Simulation summary

Within r²SCAN+U+rVV10 shifted to the HSE06 gap, MoC3OS2Cl7 [No. 7] is found to have a n (λ = 589 nm, E at 39° to c) of 1.85, a refractive index n along [010] at λ = 589 nm of 2.22 and a principal refractive index at 589 nm (21° from a) of 2.33.
Within r²SCAN+rVV10 shifted to the HSE06 gap, Na2BaAs4 [No. 15] is found to have a refractive index n along [010] at λ = 589 nm of 3.03, a principal refractive index at 589 nm (36° from a) of 3.38 and a n (λ = 589 nm, E at 21° to c) of 4.43.